Calculated properties

r²SCAN run on LaNbO₄ (lanthanum niobate) [#13] finished: avg. NN distance at the Nb site (6 neighbors) = 2.043 Å
r²SCAN+D3(BJ) run on Nb3S3SeTe2 [Cm] finished: avg. NN distance at the Nb site (6 neighbors) = 2.603 Å
rVV10 run on NbPt₂Se₄Te₂ [#12] finished: avg. NN distance at the Nb site (6 neighbors) = 2.704 Å
PBEsol run on NbSb4 [C2/c] finished: avg. NN distance at the Nb site (6 neighbors) = 2.768 Å
r²SCAN run on YPb₂NbO₆ [#12] finished: avg. NN distance at the Nb site (6 neighbors) = 2.002 Å
PBEsol run on W2NbC2Si [Cm] finished: avg. NN distance at the Nb site (6 neighbors) = 2.381 Å
r²SCAN run on Lu₂NbBiO₈ [#5] finished: avg. NN distance at the Nb site (6 neighbors) = 2.115 Å
r²SCAN run on Ca₂HfNbSb₄ [#10] finished: avg. NN distance at the Nb site (6 neighbors) = 2.871 Å
r²SCAN run on SrNbP₂O₈ [#12] finished: avg. NN distance at the Nb site (6 neighbors) = 2.042 Å